Computed values

r²SCAN+rVV10 gives BeO, layered hexagonal, buckling suppressed by constraint, Zn dopant on 25% of cation sites (stress-free, one quasi-random Be36Zn12O48 cell) a mean Bader charge of Be of 1.76 e, a mean Bader charge of Zn of 1.30 e and a mean Bader charge of O of -1.65 e.

r²SCAN+rVV10 predicts that BeO, layered hexagonal, buckling suppressed by constraint, Zn dopant on 8.33% of cation sites (stress-free, one quasi-random Be44Zn4O48 cell) has a mean Bader charge of Be of 1.76 e, a mean Bader charge of Zn of 1.31 e and a mean Bader charge of O of -1.72 e.